DFT results

Au4Cu4Ge [#139] was studied in DFT-PBEsol, where its cell volume per atom equals 14.6 Å^3/atom.
The (101) surface plane of Mg4NiCu [#124] (d_slab = 6.0 Å) was studied in DFT-HSE06, where its N(E) within ~0.2 eV of EF equals 0.398 states/eV per atom.
An isolated sheet of VOBr2 [#71] (layer count 1) was studied in HISS (remark: doubtful: this k-mesh is coarse for a metal), where its ionization potential equals 7.68 eV.
CoRu3Ni2Ga6 [#107] was studied in DFT-PBEsol, where its density equals 9.848 g/cm3, its average nearest-neighbor distance equals 2.527 Å, its length of lattice vector a equals 4.190 Å, its unit-cell parameter c equals 17.25 Å, its mean bond length at the Co site for 8-fold coordination equals 2.541 Å and its mean bond length at the Ru site for 8-fold coordination equals 2.555 Å.
Within DFT-r2SCAN, the Zr_Y defect in Mg5La2Y [#12] (1 out of 4) is found to have a N(E) within ~0.4 eV of EF of 0.752 states/eV per atom.
The (100) surface plane of GaAlN2 [#29] (d_slab = 8.2 Å) was studied in DFT-r2SCAN, where its electron affinity (EA) equals 3.31 eV.
Within DFT (LDA), the (100) surface plane of Hf2Si [#140] (d_slab = 13.0 Å) is found to have an E_vac − EF of 3.20 eV.
CsGeSbBr6 [#149] was studied in DFT-r2SCAN, where its cell volume per atom equals 41.5 Å^3/atom.
Within DFT-r2SCAN, the B_N defect in Ta2CN [#36] (1 out of 8) is found to have a length of lattice vector a of 5.737 Å, a lattice parameter b of 6.007 Å, a unit-cell parameter c of 5.211 Å, an average distance from the dopant site to its 6 nearest neighbors of 2.274 Å and a volume change per atom of 1.169 %.
The (100) surface plane of Fe8Co2Si [#12] (d_slab = 6.9 Å) was studied in DFT-r2SCAN, where its N(E) within ~0.2 eV of EF equals 0.628 states/eV per atom, its spin polarisation of the electronic states near the Fermi level equals -42.29 % and its highest spin magnetic moment among all atomic sites equals 2.929 μ_B.
The Ni_Au defect (site 5 of 6) in LaAu10Ag2 [#2] (1 out of 20) was studied in DFT-r2SCAN, where its substitution energy equals 0.91 eV.
Within DFT-r2SCAN, Sr4IrRuO8 [Cmmm] is found to have a net spin moment of 0.22 μB/atom.
Within DFT-r2SCAN, the V_Ni^0 defect in YbNi2 [#227] (supercell of 24 atoms, under ytterbium-rich conditions) is found to have an energy of formation of 1.07 eV.
The Bi_Te defect (site 3 of 3) in In2Sb2Se3Te3 [#1] (1 out of 9) was studied in r2SCAN+D3(BJ), where its N(E) within ~0.4 eV of EF equals 0.261 states/eV per atom.
BaSrZn4AlSn3 [#24] was studied in DFT-r2SCAN, where its cell volume per atom equals 23.9 Å^3/atom.
Within DFT-PBEsol, the (001) surface plane of Au6CuIn2 [#136] (d_slab = 4.0 Å) is found to have an E_vac − EF of 4.22 eV.